First-principles data

| Formula | Symmetry | Method | Remark | Result |
|---|---|---|---|---|
| BaSnS2 | R-3m, no. 166 | PET-OMat-S (machine-learned potential) | - | shear modulus (Hill average) 23.91 GPa; Young's modulus (Hill average) 60.99 GPa; elastic constant C11 73.18 GPa; elastic constant C12 26.74 GPa; elastic constant C13 35.12 GPa; elastic constant C33 66.77 GPa |
| InYAl2N4 | Pm, no. 6 | PET-OMat-S (machine-learned potential) | - | shear modulus (Hill average) 64.51 GPa; Young's modulus (Hill average) 167.4 GPa; Poisson's ratio (Hill average) 0.298; longitudinal speed of sound in a polycrystal 6.799 km/s; transverse speed of sound in a polycrystal 3.649 km/s; elastic Debye temperature 510.2 K |
| BiVO4 | Cmmm | MACE-MPA-0 (machine-learned potential) | doubtful: it relaxed to a cell whose proportions differ from the given one's by over 8% | shear modulus (Hill average) 70.08 GPa; Young's modulus (Hill average) 184.1 GPa |
| cubic perovskite cesium germanium triiodide | - | CHGNet 0.3.0 (machine-learned potential) | - | shear modulus (Hill average) 4.06 GPa; Young's modulus (Hill average) 11.42 GPa; elastic constant C11 25.12 GPa; elastic constant C12 17.48 GPa; elastic constant C44 4.23 GPa; Poisson's ratio (Hill average) 0.405 |
| Mn2Ni5 | Immm, no. 71 | MACE-MPA-0 (machine-learned potential) | - | shear modulus (Hill average) 76.80 GPa; Young's modulus (Hill average) 196.9 GPa; Poisson's ratio (Hill average) 0.282; longitudinal speed of sound in a polycrystal 5.516 km/s; transverse speed of sound in a polycrystal 3.040 km/s; elastic Debye temperature 446.7 K |
| In2SeS | P-6m2 | PET-OMAD-S+D3(BJ) (machine-learned potential) | - | shear modulus (Hill average) 18.45 GPa; Young's modulus (Hill average) 47.67 GPa; elastic constant C11 73.65 GPa; elastic constant C12 30.84 GPa; elastic constant C13 19.25 GPa; elastic constant C33 61.47 GPa |
| SnGe2SiO8 | Pmmm, no. 47 | MACE-MPA-0 (machine-learned potential) | - | shear modulus (Hill average) 121.7 GPa; Young's modulus (Hill average) 306.2 GPa; highest zone-centre vibration of the computed cell 830.5 cm⁻¹; energy relative to the Imm2 order 11.71 meV/atom; Poisson's ratio (Hill average) 0.258; longitudinal speed of sound in a polycrystal 8.014 km/s |
| ordered SnTe0.5S0.5 | P4/mmm, no. 123 | PET-OMat-S (machine-learned potential) | - | shear modulus (Hill average) 20.60 GPa; Young's modulus (Hill average) 53.78 GPa; elastic constant C11 73.79 GPa; elastic constant C12 52.36 GPa; elastic constant C13 12.23 GPa; elastic constant C33 112.8 GPa |
| Al3PAs2 | Imm2, no. 44 | GFN1-xTB (tight binding) | - | shear modulus (Hill average) 31.73 GPa; Young's modulus (Hill average) 82.44 GPa; Poisson's ratio (Hill average) 0.299; Vickers hardness (empirical estimate) 4.791 GPa; longitudinal speed of sound in a polycrystal 5.732 km/s; transverse speed of sound in a polycrystal 3.069 km/s |
| MnFe2CoNi8 | Pmm2, no. 25 | PET-OMat-S (machine-learned potential) | - | shear modulus (Hill average) 91.79 GPa; Young's modulus (Hill average) 233.5 GPa; Poisson's ratio (Hill average) 0.272; longitudinal speed of sound in a polycrystal 5.813 km/s; transverse speed of sound in a polycrystal 3.254 km/s; elastic Debye temperature 483.5 K |
| In3Ga2AlP6 | P3m1, no. 156 | PET-OMat-S (machine-learned potential) | - | shear modulus (Hill average) 37.38 GPa; Young's modulus (Hill average) 94.48 GPa; elastic constant C11 118.0 GPa; elastic constant C12 45.09 GPa; elastic constant C13 32.78 GPa; elastic constant C33 143.2 GPa |
| In4TeSe2S | P3m1, no. 156 | PET-OMat-S+D3(BJ) (machine-learned potential) | - | shear modulus (Hill average) 14.07 GPa; Young's modulus (Hill average) 36.28 GPa; elastic constant C11 60.83 GPa; elastic constant C12 22.64 GPa; elastic constant C13 14.22 GPa; elastic constant C33 41.08 GPa |